First-principles data

At the PET-OMAD-S (machine-learned potential) level, WO3 in Pm-3m, no. 221 ([110] axis strained by -3%, remaining dimensions unchanged) shows an energy relative to the unstrained cell of 15.80 meV/atom and a uniaxial stress, positive in tension of -12.51 GPa.